Simulation summary

formula & symmetry & system & functional & remark & surface energy γ [J m⁻²] & measured \\
\hline
Bi6Ca8Sr(10-11) surface & R-3, #148 & 14.8 Å slab & PBEsol+D3(BJ) & doubtful: it includes the strain energy of another functional's geometry & 0.92 & - \\
Al3Pt4Zn(100) surface & I4/mmm, #139 & 6.0 Å slab & r2SCAN & - & 1.64 & - \\
FeIr2Ti3(101) surface & P4/mmm, #123 & 8.4 Å slab & BLYP & doubtful: it includes the strain energy of another functional's geometry & 2.11 & - \\
Nb4Sn3 & I4/mmm & (101) surface, 7.0 Å film & PET-OMat-S (machine-learned potential) & - & 1.53 & - \\
CoMn2(001) surface & I4_1/amd, #141 & 10.4 Å slab & MEAM (force field) & not the ground state & 1.81 & - \\
WNi2Cu & P4/mmm & (110) surface, 3.8 Å film & MS0 & doubtful: it includes the strain energy of another functional's geometry & 2.62 & - \\
Mo5TaW4(101) surface & P4/mmm, #123 & 12.4 Å slab & mBEEF & doubtful: it includes the strain energy of another functional's geometry & 3.59 & - \\
Al2PtSr(11-20) surface & R-3m, #166 & 6.5 Å slab & HSE06 & doubtful: it includes the strain energy of another functional's geometry & 1.18 & - \\
double perovskite AlCa2O6Ta(010) surface & - & 10.8 Å slab & SevenNet-l3i5 (machine-learned potential) & - & 1.32 & - \\
CoNiPt4(110) surface & P4/mmm, #123 & 7.7 Å slab & HSE06 & doubtful: it includes the strain energy of another functional's geometry & 2.05 & - \\
Rb2PdF6 & Fm-3m & (111) surface, 9.9 Å film & PET-MAD-S 1.6 (machine-learned potential) & - & 0.14 & - \\
La3N2S & P-3m1 & (11-20) surface, 9.5 Å film & vdW-DF3-opt1 & doubtful: it includes the strain energy of another functional's geometry & 1.36 & - \\
Au2Pd3Sn2(001) surface & C2/m, #12 & 6.5 Å slab & HSE06 & doubtful: it includes the strain energy of another functional's geometry & 0.90 & - \\
ZnTe (zinc telluride) & P4_2/mnm, #136 & (100) surface, 18.5 Å slab & bond-order (force field) & - & 0.47 & ZnTe (F-43m): surface energy = 0.56 J/m² ((110) face, fracture energy, fracture experiments) \\
AlIrNiZr(110) surface & F-43m, #216 & 4.4 Å slab & BEEF-vdW & doubtful: it includes the strain energy of another functional's geometry & 1.65 & - \\
AgAl4 & I4/mmm & (101) surface, 11.4 Å film & mBEEF & doubtful: it includes the strain energy of another functional's geometry & 0.97 & - \\